At the DFT (LDA) level, Ta substituting for Ti in gamma-TiCu [P4/nmm, No. 129] (sublattice concentration 1/16) shows a N(E) within ~0.4 eV of EF of 0.600 states/eV per atom.

At the hybrid DFT (HSE06) level, neutral antisite P on the Al sublattice (next to 3 As and 1 P) in Al₆PAs₅ [C222, No. 21] (48-atom cell, μi = μi(pure element)) shows a formation energy E_f of 3.32 eV.